Simulation summary

hexagonal ZnO (P63mc) with Ti substituting for 6.25% of the Zn atoms (2.6×10²¹ cm⁻³) (periodic array of neutral dopants, at the undoped r2SCAN lattice, no spin-orbit coupling) was studied in LAK on r2SCAN geometries (remark: not checked against measurements; dopant states pin the Fermi level, so the carrier count is an estimate), where its mean energy of the minority-spin Ti d level in the conduction band (above the valence band edge) equals 5.00 eV, its bottom of the minority-spin Ti d level in the conduction band (above the valence band edge) equals 4.56 eV, its top of the minority-spin Ti d level in the conduction band (above the valence band edge) equals 5.52 eV, its filling of the minority-spin Ti d level in the conduction band equals 0.0 % and its share on Ti of the minority-spin Ti d level in the conduction band equals 70 %.